compound & system & theory & quadrupole coupling constant C$_Q$(²⁷Al) [MHz] & local spin population from Voronoi analysis [electrons] \\
\hline
wurtzite aluminum nitride & complex of Zr on the Al site and a N vacancy defect, charge +1, spin 1/2, about Cs symmetry, nucleus: Al with 4 N at 1.89 to 1.90 Å, 3.19 Å from the atom with the most spin & r2SCAN on HSE06 geometries & 1.19 & 0.033 \\